Computed values

Crystal & Space group & Method & Result \\
\hline
Cs6Au2I3Cl & C2/m & r2SCAN+rVV10 & Cs 5p PDOS per atom integrated over occupied states 6.0; cesium 5p band centre (filled states only, valence band top at zero) -7.29 eV; Au 5d PDOS per atom integrated over occupied states 10; gold 5d band centre (filled states only, valence band top at zero) -1.07 eV; I 5p PDOS per atom integrated over occupied states 5.7; iodine 5p band centre (filled states only, valence band top at zero) -0.78 eV \\
monoclinic Ba$_{2}$ZnIn$_{3}$ & Cm, No. 8 & r2SCAN & Ba 5p PDOS per atom integrated over occupied states 6.0; normalized first moment of the occupied Ba 5p projected density of states about E$_{F}$ -13.87 eV; Zn 3d PDOS per atom integrated over occupied states 10; normalized first moment of the occupied Zn 3d projected density of states about E$_{F}$ -7.03 eV; In 5s PDOS per atom integrated over occupied states 1.4; normalized first moment of the occupied In 5s projected density of states about E$_{F}$ -5.23 eV \\
monoclinic Mg$_{2}$HfO$_{4}$ & C2/m, No. 12 & r2SCAN & Hf 5d PDOS per atom integrated over occupied states 1.7; hafnium 5d band centre (filled states only, valence band top at zero) -3.00 eV; O 2p PDOS per atom integrated over occupied states 5.2; oxygen 2p band centre (filled states only, valence band top at zero) -1.91 eV \\
monoclinic La$_{8}$InGa$_{2}$ & C2/m, No. 12 & r2SCAN & In 5p PDOS per atom integrated over occupied states 2.1; normalized first moment of the occupied In 5p projected density of states about E$_{F}$ -1.30 eV; Ga 4s PDOS per atom integrated over occupied states 1.2; normalized first moment of the occupied Ga 4s projected density of states about E$_{F}$ -5.79 eV; Ga 4p PDOS per atom integrated over occupied states 2.1; normalized first moment of the occupied Ga 4p projected density of states about E$_{F}$ -1.29 eV \\
cubic Ba$_{3}$Fe$_{2}$O$_{5}$Br$_{2}$ & I2$_{1}$3, No. 199 & r2SCAN+U & Br 4p PDOS per atom integrated over occupied states 5.8; bromine 4p band centre (filled states only, valence band top at zero) -2.41 eV \\
tetragonal Sr$_{3}$YSn$_{12}$ & P4/mmm, No. 123 & r2SCAN & Y 4d PDOS per atom integrated over occupied states 2.2; normalized first moment of the occupied Y 4d projected density of states about E$_{F}$ -2.81 eV; Sn 5s PDOS per atom integrated over occupied states 1.6; normalized first moment of the occupied Sn 5s projected density of states about E$_{F}$ -6.96 eV; Sn 5p PDOS per atom integrated over occupied states 2.6; normalized first moment of the occupied Sn 5p projected density of states about E$_{F}$ -2.74 eV \\
monoclinic Y$_{2}$Te$_{4}$O$_{11}$ & C2/c, No. 15 & r2SCAN & O 2p PDOS per atom integrated over occupied states 5.0; oxygen 2p band centre (filled states only, valence band top at zero) -2.62 eV \\
BiCoSeO6 & P-31c & r2SCAN+U & Se 4p PDOS per atom integrated over occupied states 1.4; selenium 4p band centre (filled states only, valence band top at zero) -6.90 eV; O 2p PDOS per atom integrated over occupied states 4.9; oxygen 2p band centre (filled states only, valence band top at zero) -3.36 eV \\
rhombohedral K$_{3}$Tl$_{3}$MnBr$_{8}$ & R$\bar{3}$m, No. 166 & r2SCAN+U+rVV10 & K 3p PDOS per atom integrated over occupied states 6.0; potassium 3p band centre (filled states only, valence band top at zero) -12.36 eV; Tl 6s PDOS per atom integrated over occupied states 2.0; thallium 6s band centre (filled states only, valence band top at zero) -3.43 eV; Tl 6p PDOS per atom integrated over occupied states 0.8; Mn 3d PDOS per atom integrated over occupied states 5.2 \\
Al2MoO6 & P42/mnm & r2SCAN & Al 3p PDOS per atom integrated over occupied states 0.6; aluminum 3p band centre (filled states only, valence band top at zero) -4.67 eV; Mo 4d PDOS per atom integrated over occupied states 3.3; molybdenum 4d band centre (filled states only, valence band top at zero) -5.08 eV; O 2p PDOS per atom integrated over occupied states 5.0; oxygen 2p band centre (filled states only, valence band top at zero) -3.23 eV \\
triclinic MnCr$_{3}$P$_{6}$Te$_{2}$O$_{24}$ & P1, No. 1 & r2SCAN+U & Mn 3d PDOS per atom integrated over occupied states 5.2; manganese 3d band centre (filled states only, valence band top at zero) -1.87 eV; Cr 3d PDOS per atom integrated over occupied states 4.0; chromium 3d band centre (filled states only, valence band top at zero) -2.88 eV; P 3p PDOS per atom integrated over occupied states 1.0; phosphorus 3p band centre (filled states only, valence band top at zero) -6.24 eV \\
monoclinic KPb$_{2}$LaBr$_{8}$ & P2/m, No. 10 & r2SCAN+rVV10 & K 3p PDOS per atom integrated over occupied states 6.0; potassium 3p band centre (filled states only, valence band top at zero) -11.94 eV; Pb 6s PDOS per atom integrated over occupied states 2.0; lead 6s band centre (filled states only, valence band top at zero) -6.32 eV; Pb 6p PDOS per atom integrated over occupied states 1.3; La 5d PDOS per atom integrated over occupied states 1.6 \\
orthorhombic Ca$_{2}$PtAu & Amm2, No. 38 & r2SCAN & Pt 5d PDOS per atom integrated over occupied states 9.5; normalized first moment of the occupied Pt 5d projected density of states about E$_{F}$ -2.60 eV; Au 5d PDOS per atom integrated over occupied states 9.8; normalized first moment of the occupied Au 5d projected density of states about E$_{F}$ -4.99 eV \\
monoclinic Tl$_{2}$SnS$_{3}$ & C2/m, No. 12 & r2SCAN+rVV10 & S 3p PDOS per atom integrated over occupied states 4.6; sulfur 3p band centre (filled states only, valence band top at zero) -2.50 eV \\
tetragonal La$_{4}$Ni$_{3}$O$_{10}$ & - & r2SCAN+U & La 5d PDOS per atom integrated over occupied states 1.1; normalized first moment of the occupied La 5d projected density of states about E$_{F}$ -3.61 eV; La 4f PDOS per atom integrated over occupied states 0.2; normalized first moment of the occupied La 4f projected density of states about E$_{F}$ -2.70 eV; Ni 3d PDOS per atom integrated over occupied states 8.1; normalized first moment of the occupied Ni 3d projected density of states about E$_{F}$ -3.92 eV \\
Mg3Cu5 & Cmmm & r2SCAN & Cu 3d PDOS per atom integrated over occupied states 9.8; normalized first moment of the occupied Cu 3d projected density of states about E$_{F}$ -3.15 eV \\
monoclinic K$_{3}$BeZr$_{6}$Cl$_{15}$ & C2/c, No. 15 & r2SCAN+rVV10 & K 3p PDOS per atom integrated over occupied states 6.0; potassium 3p band centre (filled states only, valence band top at zero) -14.97 eV; Zr 4d PDOS per atom integrated over occupied states 2.7; zirconium 4d band centre (filled states only, valence band top at zero) -2.62 eV; Cl 3p PDOS per atom integrated over occupied states 5.5; chlorine 3p band centre (filled states only, valence band top at zero) -4.89 eV \\
trigonal Ti$_{3}$Ni$_{4}$Ga$_{2}$ & P$\bar{3}$m1, No. 164 & r2SCAN & Ti 3d PDOS per atom integrated over occupied states 3.0; normalized first moment of the occupied Ti 3d projected density of states about E$_{F}$ -2.29 eV; Ni 3d PDOS per atom integrated over occupied states 8.8; normalized first moment of the occupied Ni 3d projected density of states about E$_{F}$ -2.37 eV; Ga 4s PDOS per atom integrated over occupied states 1.2; normalized first moment of the occupied Ga 4s projected density of states about E$_{F}$ -7.65 eV \\
CsBa2ReO6 & R-3 & r2SCAN & O 2p PDOS per atom integrated over occupied states 5.1; oxygen 2p band centre (filled states only, valence band top at zero) -1.89 eV \\
orthorhombic CrPd$_{4}$Pt & Pmmm, No. 47 & r2SCAN & Cr 3d PDOS per atom integrated over occupied states 4.8; normalized first moment of the occupied Cr 3d projected density of states about E$_{F}$ -1.86 eV; Pd 4d PDOS per atom integrated over occupied states 9.3; normalized first moment of the occupied Pd 4d projected density of states about E$_{F}$ -2.82 eV; Pt 5d PDOS per atom integrated over occupied states 9.0; normalized first moment of the occupied Pt 5d projected density of states about E$_{F}$ -3.01 eV \\
monoclinic Tl$_{3}$Mg$_{2}$PaSe$_{6}$ & C2/m, No. 12 & r2SCAN+rVV10 & Tl 6s PDOS per atom integrated over occupied states 1.9; thallium 6s band centre (filled states only, valence band top at zero) -4.47 eV; Tl 6p PDOS per atom integrated over occupied states 1.0; Pa 6d PDOS per atom integrated over occupied states 2.8; Pa 5f PDOS per atom integrated over occupied states 1.7; protactinium 5f band centre (filled states only, valence band top at zero) -1.26 eV \\
rhombohedral KTl$_{2}$BiI$_{6}$ & R3, No. 146 & r2SCAN+rVV10 & K 3p PDOS per atom integrated over occupied states 6.0; potassium 3p band centre (filled states only, valence band top at zero) -13.03 eV; Tl 6s PDOS per atom integrated over occupied states 2.0; thallium 6s band centre (filled states only, valence band top at zero) -3.79 eV; Tl 6p PDOS per atom integrated over occupied states 0.9; Bi 6s PDOS per atom integrated over occupied states 2.0 \\
BaV2SiO8 & C2/m & r2SCAN & Ba 5p PDOS per atom integrated over occupied states 5.9; barium 5p band centre (filled states only, valence band top at zero) -10.37 eV; V 3d PDOS per atom integrated over occupied states 3.0; vanadium 3d band centre (filled states only, valence band top at zero) -3.27 eV; Si 3p PDOS per atom integrated over occupied states 0.8; silicon 3p band centre (filled states only, valence band top at zero) -5.22 eV \\
MgAlB4 & Immm & r2SCAN & Al 3p PDOS per atom integrated over occupied states 1.5; normalized first moment of the occupied Al 3p projected density of states about E$_{F}$ -7.49 eV; B 2p PDOS per atom integrated over occupied states 2.8; normalized first moment of the occupied B 2p projected density of states about E$_{F}$ -4.68 eV \\